First-principles data

Formula & Case & Functional & Remark & Stable charge with the Fermi level at the VBM of amorphous In3GaZn2O8 [e] & Stable charge with the Fermi level at the CBM of amorphous In3GaZn2O8 [e] \\
\hline
V_O–2H complex near the interface of a-Al$_2$O$_3$ on a-In$_3$GaZn$_2$O$_8$ & z = 0.4 Å into amorphous Al$_2$O$_3$, with z = 0 at interface 2 & HISS & one site in one model; shallow levels aren't counted; the passivant doesn't stay bonded at the defect; the defect moves or rebonds away from this site; includes a wider rearrangement of the stack; its depth differs with its charge & 4 & 2 \\
Ge on In's site with added H near the interface of amorphous HfO2 on amorphous In3GaZn2O8 & 3.3 Å into the amorphous In3GaZn2O8 from interface 1 & HISS & one site in one model; shallow levels aren't counted; its depth differs with its charge & 2 & 0.00 \\